gaseous Mo((CH3)3CNH)Cl4 | ωB97M-V//ωB97X-D3(BJ) | spin multiplicity of the ground state: 2
structurally distorted (100)-oriented cubic TaN with a bare surface, C atom (bonded to 3 H and O) of intact adsorbed MeOH, surface coverage 0.65 nm⁻² | RPBE ΔSCF on r²SCAN+rVV10 geometries (remark: its lab check passed, but had no case like this; the thin slab distorts; the surface is metastable, as it has a lower form; the slab is probably too thin, so it may be 0.4 eV off) | Fermi-referenced C 1s XPS binding energy calibrated to a single measured peak: 287.58 eV
hydroxylated monoclinic HfO₂(001) with 7.6×10¹⁴ cm⁻² bridging OH groups, reaction O-H* + Ti(OiPr)4 → O-Ti(OiPr)3* + iPrOH (first ligand exchange), lateral cell area of 1.06 nm² | r²SCAN+rVV10 (remark: crowded by its periodic images) | TS distance between the H and O atoms that become bonded: 1.21 Å | TS distance between the Ti and O atoms that become bonded: 2.26 Å | TS bond length of the O–H bond that is cleaved: 1.20 Å | TS bond length of the Ti–O bond that is cleaved: 2.06 Å | lower bound on the imaginary mode frequency at the first-order saddle point: 883 cm⁻¹
CH₃CF=CH₂(g) dissociating to CH₃CCH₂(g) and F(g), parent molecule: 2-fluoropropene | B2GP-PLYP-D3(BJ)//ωB97X-D3(BJ) (remark: not checked against measurements) | bond dissociation energy at 0 K: 5.26 eV
bare TiN(100) versus amorphous SiO₂ with 4.1 OH per nm², initial uptake of (2,4-dimethylpentadienyl)(ethylcyclopentadienyl)ruthenium after the inhibitor bis(dimethylamino)dimethylsilane (100 Pa; a layer with a one-molecule gap in each cell wherever it stays), gas-phase precursor at a pressure of 10 Pa | transition-state theory on r²SCAN+rVV10 (no better than guessing on published processes) (remark: this method missed its lab check on sticking probabilities; first steps on ideal surfaces, not a film's selectivity; one patch of a glass that a learned potential made; the slab has a lower form; this approach missed its lab check on selectivity; uptake on SiO2 is rough; uptake on TiN(100) is rough) | base-10 logarithm of the TiN(100)-to-SiO₂ uptake rate ratio at 150 °C: -8.1 | base-10 logarithm of the TiN(100)-to-SiO₂ uptake rate ratio at 250 °C: -7.8
amorphous Ga₂O₃, Ga atom (bonded to 4 O at 1.86 to 1.91 Å), quenched structure 2, no defects | r2SCAN (remark: such values missed their lab check; a learned potential made the glass) | nuclear quadrupole coupling constant C_Q of ⁷¹Ga: 8.1 MHz | η_Q: 0.41
gaseous AsEt2⁻, singlet, anion of: diethylarsenic | ωB97X-D3(BJ) | zero-point vibrational energy: 3.536 eV
gas-phase ion-pair formation e⁻ + MgCl(OiPr) → MgCl⁻ + OiPr⁺ (rearranged) + e⁻ | ωB97M-V//ωB97X-D3(BJ) (remark: not checked against measurements) | 0 K thermochemical limit for the reaction: 8.06 eV
gas-phase reaction BHCl2 → BCl + HCl | PBE0-D3(BJ) (remark: the same calculation in ωB97M-V missed its lab check on main-group barriers; the saddle lies below the separated products) | transition-state enthalpy relative to reactants at 298 K, one step: 352.4 kJ/mol | activation entropy at 298 K and 1 bar (one step): 17 J/(mol K)
wurtzite AlN, O–Li complex (ON–LiAl), lowest-energy configuration for each charge state | HSE06 (remark: not checked against measurements) | E(0/−) - E_VBM: 1.23 eV | pressure derivative of the (0/-1) level position above the valence-band maximum: -2 meV/GPa | pressure coefficient of the (0/-1) transition level relative to the conduction band, as depth below the CBM: 45 meV/GPa
amorphous Ga-Zn oxide (Ga:Zn = 2:1), O atom (neighbours Ga at 1.83 Å (which has 3 O), Ga at 1.89 Å (4 O), Zn at 2.13 Å (4 O); 3.15 Å from the defect) at an O vacancy holding one H (charge 0; as H on metal; the missing O was bonded to 3 Ga; nearest metals Ga at 1.7 Å, Ga at 1.9 Å, Ga at 2.2 Å, Zn at 3.1 Å and Ga at 3.1 Å) | LAK on r²SCAN geometries (remark: not checked against measurements; a learned potential made the glass; this form is never the stable one in HSE06) | isotropic component of the ¹⁷O hyperfine tensor: -40.0 MHz | principal value of A(¹⁷O) with the smallest magnitude: -31.1 MHz | ¹⁷O hyperfine tensor eigenvalue of second-largest magnitude: -31.5 MHz | largest-magnitude principal value of the ¹⁷O hyperfine tensor: -57.3 MHz
the aqueous equilibrium [Ge(C2H3O2)(OH)3(H2O)] + C2H4O2 ⇌ [Ge(C2H3O2)(C2H4O2)(OH)3] + H2O, ligand, in any protonation state: acetate | ωB97M-V/SMD//B3LYP-D4 with 12 explicit outer waters (remark: not checked against measurements, and ωB97M-V/SMD's mean absolute error on binding constants is 1.8 log units) | decimal logarithm of the equilibrium constant K at 25 °C: -1.3 | ΔG° of reaction at 25 °C: 7.4 kJ/mol
SiO₂/Si(001) under 1.5% biaxial compressive strain, O atom (bonded to 2 Si at 1.59 Å with an angle of 167°; 5.8 Å into the amorphous SiO2 from the interface) in a stack | HSE06 ΔSCF (remark: atoms' shifts narrowly missed their lab check; one small model of the interface) | O 1s chemical shift from the average binding energy in the bulk-like region of the amorphous SiO₂: -0.10 eV
gaseous WBr3 | PBE0-D3(BJ) | E(BS doublet) − E(quartet): 59.4 kJ/mol
the gas-phase reaction SiI(CH3)3 → Si(CH2)(CH3)2 + HI | ωB97M(2)//PBE0-D3(BJ) (remark: not checked against measurements) | ΔH_298K of reaction: 312.9 kJ/mol
niccolite (NiAs) | r²SCAN with spin–orbit coupling (remark: not checked against measurements; the lattice has imaginary phonons at 295 K in one or more functionals) | a-axis ρ₀λ figure of merit in the constant-mean-free-path approximation: 8.91 ×10⁻¹⁶ Ω m² | resistivity–mean free path product for transport along c, constant-λ approximation: 7.88 ×10⁻¹⁶ Ω m² | direction-averaged ρ₀λ product (constant mean free path approximation): 8.54 ×10⁻¹⁶ Ω m²
amorphous SiO2 with 4.1 OH per nm², reaction O-H* + Ru(EtCp)2 → O-Ru(EtCp)* + EtCpH (Ru(EtCp)2 = bis(ethylcyclopentadienyl)ruthenium) at a full inhibitor layer of benzotriazole (bound by benzotriazole + OH* → C6H4N3* + H2O; 2.1 per nm²), less one molecule per cell,, 1.45 nm² cell, gas at 10 Pa | transition-state theory on HSE06-D3(BJ)//r²SCAN+rVV10 (remark: not checked against measurements; one patch of a glass that a learned potential made; the product can fall back, so it assumes a further step that takes 1 s; the reference layer relaxed to a lower form; the slab has a lower form; with estimated vibrations) | log10 of the net rate per site in s⁻¹ at 150 °C, ignoring competing reactions: -17.6 | log10 of the net rate per site in s⁻¹ at 250 °C, ignoring competing reactions: -14.0 | log10 of the net rate per site in s⁻¹ at 350 °C, ignoring competing reactions: -11.5
gas-phase ion-pair formation e⁻ + Si(OMe)3(OAc) → Si(OMe)3⁺ + OAc⁻ + e⁻ | PBE0-D3(BJ)//ωB97X-D3(BJ) (remark: not checked against measurements) | 0 K thermochemical limit for the reaction: 8.25 eV
β-Ga₂O₃:Sb (C2/m) with [Sb] = 1.6×10²¹ cm⁻³ (4.17% of the Ga sites), charge-neutral periodic doping, site bonded to 6 oxygen atoms, cell fixed to the undoped r2SCAN lattice, dopant site symmetry m, no spin-orbit interaction | HSE06 on r²SCAN geometries (remark: not checked against measurements; another form is close in energy, and other methods may prefer it) | calculated mean height above the valence band edge of the impurity band in the forbidden gap: 2.72 eV | calculated lower edge of the in-gap impurity band relative to the VBM: 2.41 eV | calculated E_top − E_VBM for the impurity band in the gap: 2.80 eV | fractional occupation of the impurity band in the band gap: 100 % | Sb-projected weight of the in-gap impurity band: 36 % | percentage of the dopant-induced band in the gap residing on the atoms next to antimony: 52 %
amorphous InGaZnO₄, O atom (bonded to 1 In, 1 Ga and 1 Zn; 3.16 Å from the defect) at interstitial H (charge +1; as a hydroxyl; nearest metals Ga at 2.4 Å, Ga at 2.7 Å, Zn at 2.7 Å, Ga at 2.8 Å and Ga at 3.2 Å) | HSE06 on r²SCAN geometries (remark: such values missed their lab check; a learned potential made the glass; includes a lasting rearrangement of the glass) | C_Q(¹⁷O): 5.42 MHz
θ-CuAl2 [I4/mcm], Cd on Al's site | r2SCAN (remark: not checked against measurements) | minimum principal component of the elastic dipole tensor (positive = expansive): 2.9 eV | intermediate principal elastic dipole component (sign convention: positive = expansive): 4.1 eV | P_1 (elastic dipole principal values ordered P_1 ≥ P_2 ≥ P_3, positive for dilatation of the crystal): 5.5 eV
interstitial C at the coincidence interface of Al-terminated θ-CuAl2(001) with O-terminated α-quartz SiO2(0001), lowest-energy site, one solute atom per 1.08 nm², 3:5 surface unit cell match, twist angle 15°, SiO₂ strain 3.5% and -0.4% | r2SCAN (remark: an idealized interface, with no sites tried inside the SiO2; the partner has distorted) | nearest Al neighbor distance of the C solute: 1.91 Å | nearest Cu neighbor distance of the C solute: 2.02 Å | Voronoi volume of the C solute: 10.7 Å^3
gas-phase EI fragmentation pathway SiFBrI₂ + e⁻ → SiBrI₂ + F⁺ + 2e⁻ | r²SCAN-D4//ωB97X-D3(BJ) (remark: not checked against measurements) | 0 K thermochemical limit for the reaction: 23.58 eV
intermediate in the aqueous oxidation of the Si-Si bond of SiH-Si across the dimer of a nine-atom cage cut from Si(100) and capped with H (a cluster model of silicon) by H2O2, 3 further explicit waters, etchant at 1 mol/L, multistep oxidation; at this point: with the bond whole | ωB97M-V/SMD//B3LYP-D4 | Wiberg bond index of the Si–Si bond to the leaving group: 0.94 | partial charge on the central Si from IAO population analysis: 0.03 e | leaving-silicon IAO charge: 0.29 e
second intermediate in the aqueous cleavage of the Ge-Ge bond of GeH(GeH3)F-GeH3 (a cluster model of germanium) by HF2⁻, 3 further explicit waters, etchant at 1 mol/L, associative path; at this point: with the bond broken and a new group on the center | B3LYP-D4/C-PCM | d(Ge–Ge) for the bond to the leaving group: 3.869 Å
gas-phase reaction Be(OEt)2 → Be(OH)(OEt) + C2H4 | transition-state theory on ωB97M(2)//PBE0-D3(BJ) (remark: not checked against measurements) | log10 of the first-order rate coefficient at the high-pressure limit, in s⁻¹, at 200 °C: -16.5 | log10 of the first-order rate coefficient at the high-pressure limit, in s⁻¹, at 300 °C: -11.2 | log10 of the first-order rate coefficient at the high-pressure limit, in s⁻¹, at 400 °C: -7.4
single Ca adatom on the Al-terminated I4/mmm Al₄Ca(101) surface, ideal surface with the energetically preferred termination | r2SCAN (remark: not checked against measurements; this ideal face wouldn't be stable in equilibrium) | 300 °C effective formation energy referred to the bulk crystal at stoichiometry: -0.55 eV
RuAl [Pm3̄m], one F atom captured by the Ru monovacancy, F with 2 Al and 2 Ru neighbors, including Ru vacancy formation, chemical potentials from gaseous F₂ for F and the pure element for Ru | PBEsol on rescaled r²SCAN geometries (remark: not checked against measurements) | E_sol (no ZPE): -0.15 eV | dissolution energy with r2SCAN zero-point correction: -0.14 eV
otherwise H-covered Si(001)-2×1, band of the antisymmetric Si-H stretch of SiH2 bonded to Cl and Si (one mode per cell) at the reacting site after the step SiH2Cl2(g) → SiH2Cl* + Cl* (at the two atoms of one dimer (bare Si and bare Si)), 2.4 nm² cell | r²SCAN+rVV10 (remark: the product may have lower forms) | mean length of the bonds involved in the stretch: 1.483 Å | Cartesian IFC between the bonded atoms in the bond direction: 16.8 eV/Å²
clean Ru(0001) surface, HfCl4 adsorbed on a full inhibitor layer of trimethylamine (bound by NMe3 → C3H8N* + ½ H2; 3.2 per nm²), lateral cell area 1.57 nm², under 10 Pa of gas | transition-state theory on optB88-vdW//r²SCAN+rVV10 (remark: not checked against measurements; it binds more strongly between the inhibitors; rates may be too high at low temperature; with estimated vibrations) | log₁₀ of the equilibrium fractional surface coverage of the undissociated molecule at 250 °C, reactions excluded: -7.6
individual H atom on the (111) surface of Cu | r²SCAN+rVV10 (remark: not checked against measurements) | E_ads (vs. isolated atom, negative = bound): -2.658 eV
hydrated C₆H₁₂NO₄⁻ ion in solution, singlet, protonated at alcohol O ×2; ligand, in any protonation state: bicinate | B3LYP-D4/C-PCM with no outer waters | highest normal-mode frequency (harmonic): 3458 cm⁻¹